Formula; Symmetry; Case; Functional; Remark; Result
Ba₃UAgS₆; R3̄c; Pa_U center, 1 in every 4 substituted; r2SCAN meta-GGA; -; substitution energy -0.7 eV
Bi₂CuO₄ (copper bismuth oxide); I4/mmm; Au_Cu center, 1 in every 5 substituted; BEEF-vdW; doubtful: it includes the strain energy of another functional's geometry; substitution energy 1.0 eV
TaNiP; Pnma; V_Ta⁰ center, supercell of 24 atoms; SOGGA; -; density of electronic states g(E) within roughly 0.4 eV on either side of the Fermi level 0.483 states/eV per atom
PdNi₂Ge₂Si; P4mm; V_Ge⁰ center (next to 4 Ni, 4 Pd and 1 Si), supercell of 24 atoms; optPBE-vdW; -; density of electronic states g(E) within roughly 0.4 eV on either side of the Fermi level 0.499 states/eV per atom